Task: estimate the r2SCAN result for WPt3Cu2 (P4/mmm) (remark: doubtful).
Answer: resistivity from phonons at 300 K (in the basal plane) 11.39 μΩ cm, resistivity from phonons at 300 K (along c) 17.12 μΩ cm, electron-phonon coupling constant λ 0.316 and electrons' mean free path at 300 K 9.056 nm

Task: estimate the optB88-vdW result for Li2CdSnBr6 (R3).
Answer: energy of formation -1.40 eV/atom

Task: estimate the HSE06+D3 result for TeSe2 (C2) (+0.8% uniaxial strain along [010]).
Answer: volume 30.6 Å³/atom

Q: What does r2SCAN give for Mg5Au (P4/mmm)?
A: The density is 4.208 g/cm³, the mean distance to the nearest neighbour is 2.967 Å, the lattice constant a is 3.299 Å, the lattice constant c is 11.55 Å and the mean distance from the Au site to its 8 nearest neighbours is 2.805 Å.

Q: What does SevenNet-0 (machine-learned potential) give for Ba2LuFeO6 (Fm-3m) (remark: not the ground state)?
A: The volume is 14.0 Å³/atom.

Q: What does r2SCAN-L give for Ga4AlInAs2Sb4 (C2)?
A: The energy of mixing from Ga2AlAsSb2 and Ga2InAsSb2 in the Imm2 structure is -0.654 meV/atom.

Task: estimate the SCAN result for LiPdP (F-43m) (on the lattice of CuPdP).
Answer: density of states within about 0.2 eV of the Fermi level 0.489 states/eV per atom and mean Fermi velocity 7.619 10⁵ m/s

Q: What does HSE06 give for AlB3P2As2 (P3m1) (+1% biaxial strain in the (0001) plane)?
A: The lowest optical phonon at the zone centre (negative if imaginary) is 73.54 cm⁻¹.